| Formula | Space group | Case | Method | Remark | Result |
|---|---|---|---|---|---|
| alpha-alumina | R3̄c, rhombohedral | (Zn_Al–La_Al) defect complex, in its lowest form at each charge | DD-r2SCAN | the supercell may bias an open shell's anisotropy; not checked against measurements | P_min (q = 0), lowest principal value of the elastic dipole tensor Pij (P > 0 for expansion) 28.5 eV; intermediate eigenvalue of the elastic dipole tensor in charge state 0 (positive for lattice expansion) 39.4 eV; maximum eigenvalue of the elastic dipole tensor Pij for q = 0 (positive = expansive) 48.8 eV |
| monoclinic HfO2 | P21/c | Y on Hf's site next to interstitial H, in its lowest form at each charge | HSEsol | the pair may not be bound; not checked against measurements | P_min (q = -2, EF at VBM), lowest principal value of the elastic dipole tensor Pij (P > 0 for expansion) 8.5 eV; second-largest principal value of the elastic dipole tensor Pij at q = -2 with the Fermi level at the valence band edge (positive sign for expansion) 14.0 eV; P1 in the -2 charge state for EF = Ev (elastic dipole principal values ordered P1 ≥ P2 ≥ P3, positive for dilatation of the crystal) 20.5 eV |